Simulation summary

free-standing (101) slab of polar orthorhombic (Pca21) ZrO2 with 8 cation layers, polar c axis, 1 HCl adsorbed on each surface per 37 Å² cell, surfaces labeled by the as-cut polarization by r2SCAN+rVV10 (remark: not checked against measurements) -> energy of the crystal that it was cut from relative to the bulk monoclinic (P21/c) phase 34.8 meV per cation
a free-standing (001) film of 2 cation layers cut from tetragonal (P42/nmc) Hf0.5Zr0.5O2, indexed on a 3.6 × 3.6 × 5.2 Å cell, Hf and Zr in alternate planes, with 2 × (O replaced by 2 F) on each face per 26 Å² cell by r2SCAN+rVV10 (remark: not checked against measurements) -> energy of the crystal that it was cut from relative to the bulk monoclinic (P21/c) phase 94.5 meV per cation
T-phase (P42/nmc) HfO2 (101) film with 5 layers of metal ions and vacuum on both sides, indexed with a = 3.6 Å, b = 3.6 Å, c = 5.2 Å, no adsorbates by LDA on r2SCAN+rVV10 geometries (remark: not checked against measurements) -> energy of the crystal that it was cut from relative to the bulk monoclinic (P21/c) phase 114.6 meV per cation